Computed values

an antiparallel bilayer of Bi2Te3 midway between AbCaB CbAcB and AbCaB AcBaC stacking, sites lettered from the bottom, anions in capitals by HSE06-D3(BJ) on r²SCAN+rVV10 geometries (remark: not checked against measurements; sensitive to the layer spacing, which this method didn't relax) => energy relative to AbCaB CbAcB stacking 53.61 meV per unit cell